Crystal; Case; Method; Remark; Thermochemical threshold energy at 0 K [eV]
gas-phase dissociative ionization e⁻ + SiEt(NMe2)2 → SiEt(NMe2)⁺ + NMe2 + 2 e⁻; -; CCSD(T)//ωB97X-D3(BJ); not checked against measurements; 9.77
the gas-phase ion-pair formation e⁻ + BH2(NiPr2) → BH(NiPr2)⁺ + H⁻ + e⁻; -; r²SCAN-D4//ωB97X-D3(BJ); not checked against measurements; 9.52
the gas-phase dissociative ionization e⁻ + Mo(NMe2)4 → Mo(NMe2)3 + NMe2⁺ (rearranged) + 2 e⁻; -; r²SCAN-D4//ωB97X-D3(BJ); not checked against measurements; 8.72
gas-phase dissociative electron attachment e⁻ + SbMe2(OSiMe3) → SbMe(OSiMe3) + CH3⁻; -; r²SCAN-D4//ωB97X-D3(BJ); not checked against measurements; 2.44
gas-phase dissociative electron attachment e⁻ + MnCp(CO)(NH3) → MnCp(NH3)⁻ (as loosely held pieces) + CO; -; ωB97M-V//ωB97X-D3(BJ); "not checked against measurements; a ground state's spin is unsure"; 0.24
gas-phase dissociative electron attachment e⁻ + YCl2(OtBu) → YCl(OtBu) + Cl⁻; -; B2GP-PLYP-D3(BJ)//ωB97X-D3(BJ); not checked against measurements; 1.73
the gas-phase dissociative ionization e⁻ + HfCl3(NCO) → HfCl2(NCO)⁺ + Cl + 2 e⁻; -; CCSD(T)//ωB97X-D3(BJ); not checked against measurements; 12.82
gas-phase dissociative ionization e⁻ + CrO2(OH)(OiPr) → CrO2(OH)⁺ + OiPr + 2 e⁻; -; ωB97M-V//ωB97X-D3(BJ); not checked against measurements; 13.32
gas-phase dissociative ionization e⁻ + MnCp(CO)(NH3) → MnCp(CO) + NH3⁺ + 2 e⁻; -; r²SCAN-D4//ωB97X-D3(BJ); "not checked against measurements; a ground state's spin is unsure"; 10.73
gas-phase dissociative ionization e⁻ + Al(NMe2) → Al + NMe2⁺ (rearranged) + 2 e⁻; -; CCSD(T)//ωB97X-D3(BJ); not checked against measurements; 9.54
gas-phase ion-pair formation e⁻ + LaCl2(OEt) → LaCl(OEt)⁺ + Cl⁻ + e⁻; -; CCSD(T)//ωB97X-D3(BJ); not checked against measurements; 7.00
the gas-phase ion-pair formation e⁻ + Ru(allyl)I(CO) → Ru(allyl)I⁻ + CO⁺ + e⁻; -; CCSD(T)//ωB97X-D3(BJ); "not checked against measurements; some of this molecule's thresholds have a large triples correction"; 14.14
gas-phase dissociative electron attachment e⁻ + BMe2(hfac) → BMe2 + hfac⁻; hfac: hexafluoroacetylacetonato; r²SCAN-D4//ωB97X-D3(BJ); not checked against measurements; 1.39
gas-phase dissociative electron attachment e⁻ + Co(acac)(C4H6) → Co(C4H6) + acac⁻; acac: acetylacetonato, ligand: butadiene; B2GP-PLYP-D3(BJ)//ωB97X-D3(BJ); "not checked against measurements; a ground state's spin is unsure"; 1.64
gas-phase dissociative ionization e⁻ + La(NMe2)3 → La(NMe2)2⁺ + NMe2 + 2 e⁻; -; B2GP-PLYP-D3(BJ)//ωB97X-D3(BJ); not checked against measurements; 8.04
gas-phase ion-pair formation e⁻ + Ti(CH2Ph)Cl3 → TiCl3⁻ + CH2Ph⁺ + e⁻; -; ωB97M-V//ωB97X-D3(BJ); "not checked against measurements; far from the other functionals"; 6.69